PBEsol run on TaNbN in P4/nmm finished: E_f = -0.85 eV/atom